First-principles data

At the r2SCAN+rVV10 level, Ba2ScHO3 (I4mm, no. 107) shows a dn_avg/dP of 4.89 10⁻³ per GPa, a maximum stress-optic constant C of 4.58 per TPa, a maximum M2 (longitudinal acoustic mode) of 3.82 10⁻¹⁵ s³/kg and a largest Brillouin scattering figure of merit n⁷p²/ρv of 87.0 10⁻⁹ m² s/kg. According to r2SCAN+rVV10, Ca2AsCl (R-3m, no. 166) has a dn_avg/dP of 23.83 10⁻³ per GPa, a maximum stress-optic constant C of 12.7 per TPa, a maximum M2 (longitudinal acoustic mode) of 29.9 10⁻¹⁵ s³/kg and a largest Brillouin scattering figure of merit n⁷p²/ρv of 894.6 10⁻⁹ m² s/kg. At the r²SCAN level, Tl3PO4 (P63) shows a dn_avg/dP of 101.55 10⁻³ per GPa, a maximum stress-optic constant C of 33.63 per TPa, a maximum M2 (longitudinal acoustic mode) of 267.89 10⁻¹⁵ s³/kg and a largest Brillouin scattering figure of merit n⁷p²/ρv of 1609.2 10⁻⁹ m² s/kg. According to r2SCAN+rVV10, CsInSBr2 (Pnma) has a dn_avg/dP of 57.63 10⁻³ per GPa, a maximum stress-optic constant C of 25.08 per TPa, a maximum M2 (longitudinal acoustic mode) of 108.5 10⁻¹⁵ s³/kg and a largest Brillouin scattering figure of merit n⁷p²/ρv of 591.8 10⁻⁹ m² s/kg.